Computed values

Formula	Space group	System	Theory	Remark	Result
β-Li3TaO4	No. 15	Ti replacing Ta, at the allowed chemical potentials that minimize its formation energy	r2SCAN with HSE06 band edges	further charges may be stable	defect formation energy at the valence band maximum (q = +1) 0.42 eV; defect formation energy at the valence band maximum (q = 0) 1.28 eV; defect formation energy at the valence band maximum (q = -1) 2.70 eV; defect formation energy at the valence band maximum (q = -2) 8.43 eV
cubic SnO2	No. 205	N replacing O	hybrid DFT (HSE06)	further charges may be stable	(+3/+1) thermodynamic transition level above the valence band edge 1.25 eV; (+3/+1) thermodynamic transition level below the conduction band edge 1.32 eV; (+1/0) thermodynamic transition level above the valence band edge 1.91 eV; donor ionization energy (+1/0) 0.66 eV; acceptor ionization energy (0/-1) 2.52 eV; (0/-1) thermodynamic transition level below the conduction band edge 0.05 eV
(111) CsCl-type RuSi surface	-	a half layer of Si termination above Ru	DFT (r2SCAN)	-	mean in-plane tensile surface stress 2.2 N/m
Ruddlesden-Popper Sr2HfO4	No. 139	Li replacing Sr, at the allowed chemical potentials that minimize its formation energy	r2SCAN with HSE06 band edges	The perfect crystal gains by a distortion that a defect or a carrier set off in another calculation, so it is probably unstable at 0 K, and these numbers are for the undistorted form	defect formation energy E^f for a mid-gap Fermi level 0.29 eV
zinc-blende GaAs	-	Mg replacing Ga, at the allowed chemical potentials that minimize its formation energy	r2SCAN with HSE06 band edges	-	defect formation energy at the valence band maximum (q = 0) 1.03 eV; defect formation energy at the valence band maximum (q = -1) 1.07 eV
(10-14) NiGeO3 surface	No. 148	O termination above 2 O, from the bulk band edges	hybrid DFT (HSE06)	-	valence band maximum below the vacuum level 8.42 eV
Ba2GaNbO6	No. 225	N replacing O	DD-RSH-CAM	-	(+1/0) thermodynamic transition level above the valence band edge 2.29 eV; donor ionization energy (+1/0) 3.54 eV; acceptor ionization energy (0/-1) 2.39 eV; (0/-1) thermodynamic transition level below the conduction band edge 3.44 eV
h-BN	No. 194	defect pair of Mg replacing B and a B vacancy	hybrid DFT (HSE06)	Mg_B–v_B(-4) may not be converged; Mg_B–v_B can rearrange into a lower defect	spin magnetic moment in the -4 charge state 0 μB